Calculations on lithium zirconium nitride (P-3m1, no. 164) with r2SCAN yield a density of 4.37 g cm⁻³, a decomposition energy (negative if stable) of -114 meV per atom and an atomization energy per atom of 5.00 eV atom⁻¹. With r2SCAN, we obtain for As2Hf2O9 (C2/m, no. 12) a density of 5.93 g cm⁻³, a decomposition energy (negative if stable) of -17 meV per atom and an atomization energy per atom of 5.88 eV atom⁻¹.